First-principles data

r²SCAN+rVV10 predicts that Na₃La₂PuTe₆ in #12 has an effective hole mass parallel to a of 21 mₑ.

r²SCAN+rVV10 predicts that AuInTe₂ in #49 has a c-axis hole effective mass of 0.25 mₑ, a hole effective mass along the b axis of 0.91 mₑ and an effective hole mass parallel to a of 0.92 mₑ.

r²SCAN+rVV10 predicts that ZrGe₂F₈ in #12 has a hole effective mass along the b axis of 2.1 mₑ, a m_h* (4° from c*) of 2.4 mₑ and a hole mass 4° off the a-axis of 3.0 mₑ.

r²SCAN gives tetragonal yttrium oxyfluoride in #129 a hole eff. mass (ab plane) of 1.3 mₑ and a c-axis hole effective mass of 39 mₑ.

r²SCAN+rVV10 gives Ag₅Br₄F in #160 a hole eff. mass (ab plane) of 1.3 mₑ.

r²SCAN+rVV10 gives Ag₂PbCl₄ in #12 a m_h* (11° from c*) of 0.91 mₑ, a hole effective mass along the b axis of 2.8 mₑ and a hole mass 11° off the a-axis of 3.5 mₑ.

r²SCAN+rVV10 predicts that AuAsS in #29 has an effective hole mass parallel to a of 0.34 mₑ, a c-axis hole effective mass of 0.53 mₑ and a hole effective mass along the b axis of 1.6 mₑ.

r²SCAN+rVV10 predicts that GdBiCuO4 in I4mm has a hole eff. mass (ab plane) of 0.36 mₑ.

r²SCAN+rVV10 predicts that C₁₄H₁₃BrN₂OS in #2 has an effective mass of holes at 10° to the ac-plane normal of 2.3 mₑ, a hole effective mass m_h* at 9° to the [101] axis of 4.4 mₑ and a hole effective mass m_h* at 28° to the [10−1] axis of 37 mₑ.

r²SCAN gives Cs₂ReClF₆ in #12 a m* of holes at 10° from the c-axis of 18 mₑ and a hole effective mass along the b axis of 35 mₑ.

r²SCAN+U gives Y₂NiRhO₆ in #12 a hole mass 10° off the a-axis of 4.0 mₑ, a m_h* (10° from c*) of 4.8 mₑ and a hole effective mass along the b axis of 5.5 mₑ.

r²SCAN+rVV10 gives herzenbergite (tin monosulfide) a hole effective mass along the b axis of 0.32 mₑ, a c-axis hole effective mass of 0.35 mₑ and an effective hole mass parallel to a of 3.6 mₑ. As measured, it has a hole mass of 0.2 m_e (orthorhombic, single crystal, in the basal plane, infrared free-carrier reflection) and a hole mass of 0.95 m_e (orthorhombic, density-of-states).

r²SCAN+rVV10 gives Na2Sc2ZrSe6 in C2/m an effective hole mass parallel to a of 0.35 mₑ, a hole effective mass along the b axis of 0.36 mₑ and a hole effective mass m_h* normal to the (001) plane of 6.7 mₑ.

r²SCAN gives Na₃Y₃PdO₈ in #166 a hole eff. mass (ab plane) of 2.3 mₑ and a c-axis hole effective mass of 12 mₑ.

r²SCAN predicts that Gd₂RuO₆ in #15 has a hole effective mass m_h* at 28° to the [101] axis of 22 mₑ and a hole effective mass along the b axis of 41 mₑ.

r²SCAN predicts that NaY₃SiS₇ in #173 has a hole eff. mass (ab plane) of 1.9 mₑ and a c-axis hole effective mass of 2.9 mₑ.

r²SCAN+rVV10 predicts that Rb₂KScBr₆ in #12 has a hole effective mass along the b axis of 1.1 mₑ, a m* of holes at 4° from the c-axis of 6.6 mₑ and a m* of holes at 4° from the normal to (100) of 47 mₑ.

r²SCAN+rVV10 predicts that Cs₃PuBr₇ in #8 has a [101] hole mass of 16 mₑ.

r²SCAN+rVV10 gives C₄H₄CuN₄O₆ in #53 a c-axis hole effective mass of 20 mₑ and a hole effective mass along the b axis of 23 mₑ.

r²SCAN gives Y2Ge2O7 in P-1 an effective hole mass parallel to a of 3.8 mₑ.

r²SCAN predicts that K₂LiNpS₄ in #10 has a hole effective mass along the b axis of 1.1 mₑ.

r²SCAN+rVV10 predicts that Sr₃AlAs₃ in #62 has a hole effective mass along the b axis of 0.27 mₑ, a c-axis hole effective mass of 1.5 mₑ and an effective hole mass parallel to a of 2.2 mₑ.

r²SCAN gives Na₂Cr₂AsS₆ in #12 a hole effective mass along the b axis of 0.68 mₑ, a hole mass 2° off the a-axis of 1.0 mₑ and a m_h* (2° from c*) of 20 mₑ.

r²SCAN predicts that Ba₂AlF₇ in #15 has a c-axis hole effective mass of 14 mₑ, a hole effective mass perpendicular to the bc plane of 23 mₑ and a hole effective mass along the b axis of 30 mₑ.